amorphous In-Ga-Zn oxide (In:Ga:Zn = 2:1:3), O atom (bonded to 2 In, 1 Ga and 1 Zn at 1.84 to 2.36 Å), defect-free, quenched sample 5 / r2SCAN with semicore states (remark: such values missed their lab check; a learned potential made the glass) / quadrupole coupling C_Q of ¹⁷O: 2.33 MHz
HCOOH on bare hex-La2O3(0001), coverage 0.83 per nm², reacted: split into CHO2 (on La) and H (on O), 1 O-H bond opened / r2SCAN+rVV10 (remark: other products may be lower) / reactive adsorption energy from the gas (negative if exothermic): -1.95 eV
thermal ALD of NiAl on Al-terminated NiAl(100) from Ni(tmeda)Cl2, then AlI3, then H2, doses: 10 Pa for 2 s then 100 Pa for 10 s then 100 Pa for 10 s, with 5 s purges, tmeda: tetramethylethylenediamine / a mean-field microkinetic model on optB88-vdW//rev-vdW-DF2 (worse than guessing on published processes) (remark: this model missed its lab check; growth from the precursor alone may be false; the precursor already loosens a ligand as it lands; the model has no sink for the precursor's carbon, so any that stays limits growth; no growth of NiAl; that may be false, as this functional puts deposition too far uphill) / net Al growth per cycle (100 °C): 0.00 atoms/nm² / net Ni growth per cycle (100 °C): 0.00 atoms/nm²
cubic Ir in Fm-3m, randomly placed Sb atoms on Ir sites, N_defects/N_sites = 2.9/100 / LDA on PBEsol geometries / density of states at the Fermi level: 0.89 states/(eV atom)